Calculated properties

r2SCAN predicts that interstitial oxygen in amorphous InGaZnO4 (charge -2, as an oxide ion, with O bonded to Ga at 1.81 Å, Zn at 1.90 Å, Zn at 1.96 Å) (remark: a learned potential made the glass) has a highest harmonic wavenumber of the defect's atoms, with the host held of 677 cm-1 and a Bader charge of that O of -1.32 e.